Calculations on a Ga antisite on the Hg site (Ga_Hg) in TlHgGaF6 (P312, #149) with r2SCAN with HSE06 band edges (remark: further charges may be stable) yield a transition level above valence band (+1/0) of 1.84 eV and a transition level below conduction band (+1/0) of 2.05 eV.
Calculations on C replacing N (C_N) in Zn3WN4 (Pmn21, #31) (on the 4b lattice site at 0.24, 0.67, 0.62) with DFT-HSE06 yield a transition level above valence band (+1/0) of 0.39 eV, a transition level below conduction band (+1/0) of 3.45 eV, a transition level above valence band (0/-1) of 0.93 eV and a transition level below conduction band (0/-1) of 2.91 eV.
Calculations on Ag vacancy in rock-salt AgCl (Fm-3m) with r2SCAN with HSE06 band edges (remark: further charges may be stable; The perfect crystal gains by a distortion that a defect or a carrier set off in another calculation, so it is probably unstable at 0 K, and these numbers are for the undistorted form) yield a transition level above valence band (0/-1) of 0.42 eV and a transition level below conduction band (0/-1) of 1.99 eV.
Calculations on N replacing Se (N_Se) in Ag2SiSe3 (P21/c, #14) (4e site (0.34, 0.18, 0.02)) with r2SCAN with HSE06 band edges yield a transition level above valence band (0/-1) of 0.13 eV and a transition level below conduction band (0/-1) of 1.55 eV.
With r2SCAN+rVV10 with HSE06 band edges, we obtain for an interstitial Na atom (Na_i) in zinc-blende indium(III) phosphide (F-43m, #216) a transition level above valence band (+1/0) of 1.41 eV and a transition level below conduction band (+1/0) of 0.01 eV.
Calculations on the Cl-Se pair (Cl_S–Se_S) in molybdenite (molybdenum(IV) sulfide) (P63/mmc, #194) with DFT-r2SCAN (remark: Cl_S–Se_S(0) has its parts in two layers) yield a transition level above valence band (+1/0) of 0.70 eV.
Calculations on F on O's site in Ba2WO3F4 (Cc) (site 4a at 0.06 0.41 0.18) with DFT-HSE06 yield a transition level above valence band (+1/0) of 3.73 eV, a transition level below conduction band (+1/0) of 1.56 eV, a transition level above valence band (0/-1) of 5.23 eV and a transition level below conduction band (0/-1) of 0.06 eV.
Calculations on a missing Ga atom (V_Ga) in InGa2Sb3 (Cc, #9) (4a site at (0.5, 0.25, 1.0)) with r2SCAN+rVV10 with HSE06 band edges (remark: further charges may be stable) yield a transition level above valence band (0/-3) of 0.17 eV and a transition level below conduction band (0/-3) of 0.47 eV.
With DFT-HSE06, we obtain for N replacing Se (N_Se) in As2SeS2 (P21/c, #14) a transition level above valence band (+1/0) of 0.34 eV, a transition level below conduction band (+1/0) of 1.45 eV, a transition level above valence band (0/-1) of 0.62 eV and a transition level below conduction band (0/-1) of 1.17 eV.
With r2SCAN+rVV10 with HSE06 band edges, we obtain for Sm replacing Zn (Sm_Zn) in Zn2SnSe4 (I-4, #82) (2a site at (0, 0, 0)) (remark: 4f levels left out) a transition level above valence band (+1/0) of 1.63 eV, a transition level below conduction band (+1/0) of 0.14 eV, a transition level above valence band (0/-1) of 1.76 eV and a transition level below conduction band (0/-1) of 0.01 eV.
With DFT-HSE06, we obtain for Li replacing Sr (Li_Sr) in strontium orthogermanate (Sr2GeO4) (Pna21, #33) (4a site at (0.2, 0.71, 0.14)) a transition level above valence band (+1/-1) of 0.96 eV and a transition level below conduction band (+1/-1) of 4.51 eV.
Calculations on the Mg-Mn pair (Mg_Ga–Mn_Ga) in wurtzite gallium(III) nitride with DFT-r2SCAN yield a transition level above valence band (+1/0) of 0.80 eV, a transition level above valence band (0/-1) of 1.24 eV and a transition level above valence band (-1/-2) of 2.06 eV.